Simulation summary

| Compound | Symmetry | Theory | Result |
|---|---|---|---|
| Na₃Cu(CO₃)(PO₄) | P2₁/m, monoclinic | harmonic phonons (r2SCAN+U, with PBEsol+U's Born charges) | lowest optical phonon at Γ (negative if imaginary) by r2SCAN+U 73 cm⁻¹; highest phonon at Γ without the LO shift by r2SCAN+U 1539 cm⁻¹; lowest phonon among the waves that double the cell (negative if imaginary) by r2SCAN+U 7 cm⁻¹; most imaginary phonon (negative, or 0 if there is none) by r2SCAN+U 0 cm⁻¹; top of the phonon spectrum by r2SCAN+U 1582 cm⁻¹; mean phonon frequency by r2SCAN+U 454 cm⁻¹ |
| vanadium oxide V₆O₁₃ | C2/m, monoclinic | r2SCAN+U, harmonic | lowest optical phonon at Γ (negative if imaginary) by r2SCAN+U -194 cm⁻¹; highest phonon at Γ without the LO shift by r2SCAN+U 911 cm⁻¹; lowest phonon among the waves that double the cell (negative if imaginary) by r2SCAN+U -653 cm⁻¹; most imaginary phonon (negative, or 0 if there is none) by r2SCAN+U -653 cm⁻¹; top of the phonon spectrum by r2SCAN+U 911 cm⁻¹ |